Simulation summary

At the DFT (r2SCAN) level, trigonal TiSi5C6 (P3m1) shows a density of 3.341 g/cm3, a mean nearest-neighbor separation of 1.897 Å, a lattice constant a of 3.117 Å, a lattice constant c of 15.38 Å and an average distance from the Ti site to its 4 nearest neighbors of 1.996 Å.
According to DFT (r2SCAN), WAlSe4 (Cmmm) has a density of 6.488 g/cm3, a mean nearest-neighbor separation of 2.481 Å, a lattice constant a of 8.353 Å, a b of 8.929 Å, a lattice constant c of 3.615 Å and an avg. distance from Se to its 3 NNs of 2.528 Å.
At the DFT (r2SCAN) level, tetragonal Mg5PdZn (P4/mmm) shows a density of 3.492 g/cm3, a mean nearest-neighbor separation of 2.780 Å, a lattice constant a of 4.530 Å, a lattice constant c of 6.797 Å and an average distance from the Zn site to its 12 nearest neighbors of 3.049 Å.
At the DFT (r2SCAN) level, BaSr2Y (P4/mmm) shows a density of 3.318 g/cm3, a mean nearest-neighbor separation of 3.932 Å, a lattice constant a of 4.375 Å, a lattice constant c of 10.50 Å and an average distance from the Sr site to its 13 nearest neighbors of 4.189 Å.
According to DFT (r2SCAN), tetragonal MgCu2Sn (P4/mmm) has a density of 6.949 g/cm3, a mean nearest-neighbor separation of 2.788 Å, a lattice constant a of 4.184 Å, a lattice constant c of 3.686 Å and an average distance from the Cu site to its 12 nearest neighbors of 2.845 Å.
At the DFT-PBEsol level, monoclinic Fe2O5 (C2/m) (remark: not the ground state) shows a density of 4.441 g/cm3, a mean nearest-neighbor separation of 1.758 Å, a lattice constant a of 8.966 Å, a b of 3.594 Å, a lattice constant c of 5.777 Å and a lattice parameter β (conventional cell) of 129.6 °.
At the DFT (r2SCAN) level, monoclinic Au2HgSiS2Se2 (C2) shows a density of 6.785 g/cm3, a mean nearest-neighbor separation of 2.282 Å, a lattice constant a of 12.13 Å, a b of 5.989 Å, a lattice constant c of 6.454 Å and a lattice parameter β (conventional cell) of 118.2 °.
According to DFT-PBEsol, tetragonal BaHgSbH (P4/nmm) has a density of 8.078 g/cm3, a mean nearest-neighbor separation of 2.812 Å, a lattice constant a of 4.758 Å, a lattice constant c of 8.366 Å and an average distance from the Sb site to its 4 nearest neighbors of 2.941 Å.